Computed values

With PBEsol, we obtain for neutral hydrogen in an interstitial position (H_i) in ordered InAs0.6Sb0.4 (space group C2/m) (30-atom supercell) a mean density of states in a window of roughly ±0.4 eV centred on EF of 0.481 states/eV per atom.